Simulation summary

We ran DD-PBE0 on HSE06 geometries on Al on Ga's site next to Mn on Ga's site in wurtzite GaN (P63mc) (charge 0, spin 2, about Cs symmetry, nucleus: Ga with 4 N at 1.95 Å, 3.18 Å from the atom with the most spin, mean of 2 alike) (remark: the sign means little, as η is near 1) and found that its ⁶⁹Ga quadrupole coupling constant is -2.00 MHz. We ran HSE06 on a pair made of Zr substituting for Ga and Zn substituting for Ga in beta-Ga2O3 (charge +1, spin 1/2, on the Ga site with 4 O at a mean 1.84 Å and the Ga site with 6 O at a mean 2.00 Å, about C1 symmetry, nucleus: Ga with 4 O at 1.83 to 1.87 Å, 3.19 Å from the atom with the most spin) and found that its ⁶⁹Ga quadrupole coupling constant is 19.4 MHz, its asymmetry of the EFG tensor is 0.82, its spin density integrated over the atom's Voronoi cell is -0.003 electrons, its integrated s spin density inside the atomic PAW sphere is -0.002 electrons, its p-orbital spin population in the atom's PAW sphere is -0.003 electrons and its d-projected spin magnetization within the atom's PAW sphere is 0.001 electrons.